According to B3LYP, CdZn15O16 in Cm has a volume per atom of 12.5 Å³/atom.
According to r2SCAN, PdNb3 in Cmmm, orthorhombic has a volume per atom of 17.1 Å³/atom.
At the r²SCAN+rVV10 level, NiCoB in Fmmm, orthorhombic shows a volume per atom of 8.5 Å³/atom.
According to r²SCAN+rVV10, PKU-5 (Al4B6O15) has a volume per atom of 9.7 Å³/atom.
According to r²SCAN+rVV10, V3AlO9 in C2/c, monoclinic has a volume per atom of 14.2 Å³/atom.
At the r2SCAN level, ZrHfN in P3m1, trigonal shows a volume per atom of 15.9 Å³/atom.
At the r²SCAN+rVV10 level, Th5Ge4Se in Immm, orthorhombic shows a volume per atom of 27.7 Å³/atom.
At the r2SCAN level, Pt32F in P-43m, cubic (treated as non-magnetic) shows a volume per atom of 15.3 Å³/atom.